DFT results

With optB88-vdW, we obtain for a 2D form of hafnium chloronitride (HfNCl) (Pmmn) (1 monolayer) a conduction-band effective mass of 0.37 m_e.
Calculations on NaLi3I4 (Pm-3m) with DFT (PBEsol) yield a conduction-band effective mass of 0.29 m_e.
Calculations on α-aluminum orthophosphate with DFT (PBE) yield a conduction-band effective mass of 0.52 m_e.
Calculations on Cd1 In2 S2 Se2 (C2) with DFT (r2SCAN) yield a conduction-band effective mass of 0.18 m_e.
With PBE+D3(BJ), we obtain for stannous oxide (SnO) (Pmn2_1) a conduction-band effective mass of 0.32 m_e.
With DFT (PBEsol), we obtain for Ba1 O12 Pb1 Sn4 Sr2 (P4/mmm) a conduction-band effective mass of 0.20 m_e.
Calculations on ordered Ga0.2Al0.8Sb (R3m) with DFT (r2SCAN) yield a conduction-band effective mass of 0.10 m_e.
With DFT (PBEsol), we obtain for zircon-type lutetium vanadate a conduction-band effective mass of 1.09 m_e.